DFT results

## In2AlTe4(101) (I-42m), 5.7 Å film
HSE06 results
N(E) within ~0.2 eV of EF: 0.536 states/eV per atom

## YNi3Si2 (P63/mmc), La substituting for Y, 25% La
r2SCAN results
lattice parameter a: 3.914 Å
lattice parameter c: 13.10 Å
average distance from the impurity site to the 14 nearest atoms: 3.245 Å
ΔV_atom/V_atom: 2.044 %

## RhSn4(110) (Ccce), 8.3 Å film
MS-PBEl results
N(E) within ~0.2 eV of EF: 0.513 states/eV per atom

## Cu2ZnSiSe2Te2 (Fmm2), substitutional Ga on the Si site (Ga_{Si}), 1 in 4
HSE06 results
theoretical largest energy gap near the Fermi level: 0.828 eV
theoretical HOMO-LUMO energy gap ΔEHL: 0.000 eV

## MnAuSe4 (P2/m)
PBEsol+DMFT results
largest persistent d-electron local moment in the paramagnet: 2.394 μB
largest instantaneous d-shell magnetic moment: 2.799 μB

## CuIn5S4Se4 (P-42m), substitutional P on the Se site (P_{Se}), 1 in 8
r2SCAN results
lattice parameter a: 5.691 Å
lattice parameter c: 11.35 Å
average distance from the impurity site to the 3 nearest atoms: 2.504 Å
ΔV_atom/V_atom: -0.785 %

## Co7CuAg2 (Amm2)
PET-OMat-S (machine-learned potential) results
bulk modulus K: 131 GPa

## SiGe (P3m1), substitutional As on the Ge site (As_{Ge}) (site 1 of 3), 1 in 12
r2SCAN results
ΔE_sub: 0.6 eV

## Ru3RhAl4(100) (I4/mmm), 6.3 Å film
r2SCAN results
remark: doubtful
N(E) within ~0.2 eV of EF: 0.691 states/eV per atom

## Sr3Zn2Sn2(100) (Immm), 11.4 Å film
HSE06 results
N(E) within ~0.2 eV of EF: 0.515 states/eV per atom

## MoSi2C3 (P6_3mc), neutral Si-on-Mo antisite (Si_{Mo}), 48-atom cell
r2SCAN results
N(E) within ~0.4 eV of EF: 0.288 states/eV per atom

## Ce3CoAlS7 (P6_3), neutral F interstitial defect (F_{i}), 24-atom cell, from the pure elements
PBEsol results
formation energy E_f: -2.2 eV

## TaW3Se6Te2 (P-6m2), Fe substituting for W (next to 3 Se and 3 Te), 1 in 9
rVV10 results
N(E) within ~0.4 eV of EF: 0.361 states/eV per atom
degree of spin polarisation around EF: 21.10 %
net magnetic moment of the simulation cell (spin only): 1.824 μB
largest atomic spin magnetic moment: 1.494 μB

## MoCo2Al(110) (Fm-3m), 8.2 Å film
r2SCAN results
surface formation energy: 2.6 J m-2

## NbPdZn2, (110) surface slab, about 8 Å thick (on the ordered crystal's own axes), with Ti for the outermost Nb
BLYP results
magnetic moment: 0.1 μB per atom

## LaPtCu4 (F-43m), neutral Pt vacancy (V_{Pt}), 24-atom cell, from the pure elements
PET-OMat-S (machine-learned potential) results
formation energy E_f: 1.8 eV

## TiPt2CuAl2 (P2/m)
PET-OMat-S (machine-learned potential) results
formation energy from the elements: -0.5 eV/atom

## Ca3Ni4Cu4 (I-42m), Fe substituting for Cu, 1 in 12
OFR2 results
N(E) within ~0.4 eV of EF: 0.576 states/eV per atom
degree of spin polarisation around EF: -16.77 %
net magnetic moment of the simulation cell (spin only): 3.837 μB
largest atomic spin magnetic moment: 2.845 μB

## NbRhNi2 (P4/mmm)
LDA results
N(E) within ~0.4 eV of EF: 0.658 states/eV per atom

## SrCuPtGe2 (I-4m2), substitutional Si on the Ge site (Si_{Ge}), 1 in 10
HSE06 results
N(E) within ~0.4 eV of EF: 0.367 states/eV per atom

## CdSe (R3m), neutral Cd vacancy (site 3 of 3), 24-atom cell
r2SCAN results
remark: doubtful: the moment doesn't fit the electron count, so bands are partly filled on this k-mesh
net magnetic moment of the simulation cell (spin only): 1.615 μB
largest atomic spin magnetic moment: 0.282 μB

## CdHgZnS3 (P2_1)
Stillinger-Weber (force field) results
volume per atom: 23 Å³ per atom

## BaCo2B2 (I4/mmm), neutral C interstitial, 25-atom cell, from the pure elements
r2SCAN results
formation energy E_f: 0.9 eV

## Nb5MoPt2 (P-4m2)
GAM results
remark: doubtful: it includes the strain energy of another functional's geometry
mixing energy relative to Mo3Pt and Nb3Pt in the Pm-3n structure: 5.412 meV/atom

## Hf2Ti2Se7Te (Pm)
HSE06+D3(BJ) results
N(E) within ~0.4 eV of EF: 0.151 states/eV per atom

## CuAl3As2Se2 (P-4m2), substitutional Sb on the As site (Sb_{As}), 1 in 8
MS0 results
remark: doubtful: it includes the strain energy of another functional's geometry
ΔE_sub: 1.1 eV

## HfZrS2Se2 (P3m1), substitutional Br on the S site (Br_{S}) (site 3 of 4), 1 in 12
r2SCAN results
remark: doubtful: the moment doesn't fit the electron count, so bands are partly filled on this k-mesh
theoretical largest energy gap near the Fermi level: 0.626 eV
theoretical HOMO-LUMO energy gap ΔEHL: 0.000 eV

## Cd7ZnS2Se6 (Pm), substitutional As on the S site (As_{S}) (next to 3 Cd and 1 Zn), 1 in 4
HSE06 results
theoretical HOMO-LUMO energy gap ΔEHL: 0.000 eV
net magnetic moment of the simulation cell (spin only): 1 μB
largest atomic spin magnetic moment: 0.315 μB

## Ni11AsSi4 (Ama2), far pair
r2SCAN results
d_min(As–As): 4.339 Å

## Zr3Pd5 (P4/mmm)
r2SCAN results
lattice parameter a: 3.461 Å
lattice parameter c: 11.73 Å
theoretical density: 9.526 g/cm³
mean NN distance: 2.797 Å
average nearest-neighbor distance around Zr (CN = 14): 3.044 Å

## Pt2NiZn(100) (I4/mmm), 5.8 Å film
r2SCAN results
N(E) within ~0.2 eV of EF: 0.768 states/eV per atom
degree of spin polarisation around EF: -40.32 %
largest atomic spin magnetic moment: 1.136 μB

## WV3SeTe7 (Cm), neutral O interstitial defect (O_{i}), 36-atom cell
HSEsol results
net magnetic moment of the simulation cell (spin only): 11.86 μB
largest atomic spin magnetic moment: 1.663 μB